Computed values

When Co₂Ni₂GeSi₃ [Pm] ((100) biaxial strain, ε = -1.5%) is calculated with DFT (PBEsol), the maximum first-shell Si–neighbour separation r_max is 2.665 angstrom and the relative change in the (100) interplanar spacing is 1.465 %.
We ran DFT (PBE) on Ge5SiN8 [Pm] (+2.25% uniaxial strain along [010]) and found that its maximum first-shell Si–neighbour separation r_max is 1.815 angstrom and its average Poisson strain is -0.434 %.
We ran DFT (PBEsol) on SnGe₃Si₂N₈ [Imm2] ((001) biaxial strain, ε = -1%) and found that its maximum first-shell Si–neighbour separation r_max is 1.949 angstrom and its relative change in the (001) interplanar spacing is 0.976 %.
When ordered Pt₂Ge₀.₂₅Si₀.₇₅ [P2/m] ((001) biaxial strain, ε = -0.5%) is calculated with DFT (PBEsol), the maximum first-shell Si–neighbour separation r_max is 2.483 angstrom and the relative change in the (001) interplanar spacing is 0.509 %.
We ran r2SCAN meta-GGA on FeB-type titanium monosilicide [Pnma] (+0.8% [010] uniaxial strain) and found that its maximum first-shell Si–neighbour separation r_max is 2.747 angstrom and its average Poisson strain is -0.228 %.
When ordered Hf₀.₅Ti₀.₅Si₂ [F222] (+1% [001] uniaxial strain) is calculated with DFT (PBE), the maximum first-shell Si–neighbour separation r_max is 3.317 angstrom and the average Poisson strain is -0.150 %.
When SnGeSi [Pmm2] is calculated with r2SCAN meta-GGA, the maximum first-shell Si–neighbour separation r_max is 2.587 angstrom.
When ordered NiGe₀.₃₇₅Si₀.₆₂₅ [Cm] (-1.6% [010] uniaxial strain) is calculated with DFT (PBEsol), the maximum first-shell Si–neighbour separation r_max is 2.729 angstrom and the average Poisson strain is 0.684 %.
We ran r2SCAN meta-GGA on ordered WGe₀.₂₅Si₁.₇₅ [Amm2] (at 4 GPa) and found that its maximum first-shell Si–neighbour separation r_max is 2.649 angstrom and its volume change is -1.680 %.
When IrPdNi₂Si₂Ge₂ [Pm] ((001) biaxial strain, ε = -1.5%) is calculated with DFT (PBEsol), the maximum first-shell Si–neighbour separation r_max is 2.698 angstrom and the relative change in the (001) interplanar spacing is 1.632 %.
When ordered Sn₀.₁Si₀.₄Ge₀.₅ [Imm2] is calculated with DFT (PBE), the maximum first-shell Si–neighbour separation r_max is 2.452 angstrom.
When WCrSi₄ [Cmmm] ((001) biaxial strain, ε = +0.8%) is calculated with DFT-LDA, the maximum first-shell Si–neighbour separation r_max is 2.613 angstrom and the relative change in the (001) interplanar spacing is -0.285 %.
We ran DFT-LDA on ordered Sn₀.₂₅Si₀.₇₅O₂ [C2] (+1% [001] uniaxial strain) and found that its maximum first-shell Si–neighbour separation r_max is 1.630 angstrom and its average Poisson strain is 0.015 %.
We ran DFT (PBE) on HfZr₅Ti₄Si₆ [Amm2] and found that its maximum first-shell Si–neighbour separation r_max is 3.101 angstrom.
When ordered NiGe₀.₅Si₀.₅ [P2₁/m] ((001) biaxial strain, ε = -2.4%) is calculated with DFT (PBEsol), the maximum first-shell Si–neighbour separation r_max is 2.363 angstrom and the relative change in the (001) interplanar spacing is 2.704 %.
When PtPdNi₂Si₄ [Pm] ((010) biaxial strain, ε = -3.6%) is calculated with DFT (PBE), the maximum first-shell Si–neighbour separation r_max is 2.658 angstrom and the relative change in the (010) interplanar spacing is 5.041 %.